hybrid DFT (HSE06) run on hafnon (hafnium orthosilicate), N_O-N_O pair finished: total spin moment for q = +2 = 0 Bohr magnetons, total spin moment for q = +1 = 1 Bohr magnetons, total spin moment for q = 0 = 0 Bohr magnetons, total spin moment for q = -2 = 0 Bohr magnetons
DFT (r2SCAN) run on Ga4SnO8 (C2/m), (20-1) surface, ending in O over Ga, from the bulk band edges finished: valence band maximum below the vacuum level = 8.98 eV
hybrid DFT (HSE06) run on monoclinic HfO2 (P21/c), C on O's site next to Zr on Hf's site (remark: C_O–Zr_Hf(+6) has rearranged away from the named sites; C_O–Zr_Hf(+6) may not be converged; shallow levels aren't counted) finished: highest stable charge state = 6 e
r2SCAN+rVV10 run on Cs₃Bi₂Br₉ (caesium bismuth bromide) (P3̄m1), (101̄0) face, terminated by a half layer of CsBr over 2 Br finished: surface energy σ = 0.18 J m⁻²
r2SCAN+rVV10 run on Ba(OH)2·H2O (Pmc21), (110) surface, ending in H (out of OH) over O (out of OH), OH and BaH, from the bulk band edges finished: electron affinity χ = 0.86 eV
r2SCAN with HSE06 band edges run on IrF₃ (iridium(III) fluoride) (R3̄c), Cuᵢ center finished: transition level ε(+/0) measured from the VBM = 1.92 eV, donor ionization energy (+/0) = 1.31 eV, acceptor ionization energy (0/−) = 2.26 eV, transition level ε(0/−) measured down from the CBM = 0.97 eV
DFT (r2SCAN) run on Tm(SeO₃)Cl (Pnma), (001) face, terminated by Cl over O, from the bulk band edges (remark: 4f levels left out) finished: valence band maximum below the vacuum level = 7.91 eV
hybrid DFT (HSE06) run on InGaZnO₄ (indium gallium zinc oxide) (P2/m), Sn_In-Sn_In pair, modeled as an ordered alloy finished: pair binding energy for Sn_In[+] + Sn_In[+] -> (Sn_In-Sn_In)[2+] (isolated defects minus complex) = -0.44 eV
hybrid DFT (HSE06) run on zinc-blende InP (F-43m), O on P's site next to a vacancy of In (remark: O_P–v_In(+2) can rearrange into a lower defect; O_P–v_In can rearrange into a lower defect; the host may rearrange around O_P–v_In(+2); v_In(0) can rearrange into a lower defect; the host may rearrange around v_In(0); v_In can rearrange into a lower defect) finished: pair binding energy for O_P[+] + V_In[0] + h⁺ -> (O_P-V_In)[2+] (isolated defects minus complex) = 1.30 eV
hybrid DFT (HSE06) run on Ag₂ZnSiO₄ (Pc), (101̄) face, terminated by O over Ag₂ZnSi, from the bulk band edges finished: valence band maximum below the vacuum level = 7.19 eV
DFT (r2SCAN) run on AlN (aluminium nitride), Sc_Al-V_N pair finished: pair binding energy for Sc_Al[0] + V_N[3+] -> (Sc_Al-V_N)[3+] (isolated defects minus complex) = 0.34 eV, pair binding energy for Sc_Al[0] + V_N[2+] -> (Sc_Al-V_N)[2+] (isolated defects minus complex) = 0.55 eV, pair binding energy for Sc_Al[0] + V_N[+] -> (Sc_Al-V_N)[+] (isolated defects minus complex) = 0.46 eV, pair binding energy for Sc_Al[0] + V_N[0] -> (Sc_Al-V_N)[0] (isolated defects minus complex) = 1.03 eV, pair binding energy for Sc_Al[0] + V_N[−] -> (Sc_Al-V_N)[−] (isolated defects minus complex) = 1.70 eV, pair binding energy for Sc_Al[0] + V_N[2−] -> (Sc_Al-V_N)[2−] (isolated defects minus complex) = 1.76 eV
hybrid DFT (HSE06) run on Cu₂Cd₀.₄Zn₀.₆GeTe₄ (I4̄2m), random alloy finished: calculated band-gap energy = 0.50 eV
hybrid DFT (HSE06) run on Re3S4Br (P21/c), (011) surface, ending in Br over S, from the bulk band edges finished: valence band maximum below the vacuum level = 6.94 eV
DFT (r2SCAN) run on rutile titania, V_O[0] center, oxygen-rich environment finished: energy of formation = 5.05 eV
hybrid DFT (HSE06) run on GaP (gallium(III) phosphide), vanadium hopping between interstitial positions, doubly positive, unpaired electrons: 3 finished: E_mig for 3D diffusion = 1.65 eV
r2SCAN with HSE06 band edges run on ZnSnAsP (I212121), Sn vacancy, in the growth that favours it most finished: defect formation energy ΔH_D,q (q = -4, E_F = E_V) = 7.22 eV
hybrid DFT (HSE06) run on CuN₃ (cuprous azide) (I4₁/amd), (110) face, terminated by N over CuN, from the bulk band edges finished: electron affinity χ = 3.31 eV
r2SCAN+U run on MgCrF₆ (R3̄), (011̄2) face, terminated by F over 2 F, from the bulk band edges finished: valence band maximum below the vacuum level = 9.04 eV
r2SCAN with HSE06 band edges run on ZnGa₂S₄ (zinc gallium sulfide) (P4̄2m), Al_Zn center, at the allowed chemical potentials that minimize its formation energy finished: formation energy for E_F in the middle of the band gap = -0.17 eV
r2SCAN with HSE06 band edges run on MgZn7O8 (Cm), Co on Mg's site finished: free-to-bound emission linewidth at 300 K (hole capture in charge state 0) = 0.51 eV
DFT (r2SCAN) run on ZrPtZn₅ (P4/mmm), (001) face, terminated by a half layer of Pt over 2 Zn finished: change in distance of the outermost Pt atoms from the slab midplane on relaxation = -0.43 Å
DFT (r2SCAN) run on AgRh(SO4)2 (C2/m), (001) surface, ending in half a plane of Ag over O finished: calculated E_gap at the surface = 1.60 eV
hybrid DFT (HSE06) run on baddeleyite (zirconium oxide), Ca_Zr-Y_Zr pair (remark: the host may rearrange around Ca_Zr–Y_Zr(0); the host may rearrange around Ca_Zr(0)) finished: pair binding energy for neutral pair from neutral constituents (isolated defects minus complex) = 0.82 eV
DFT (r2SCAN) run on MgHf2In3 (Cmmm), (110) surface, ending in half a plane of In over In and Hf finished: direction-averaged surface stress (tensile positive) = 1.5 N/m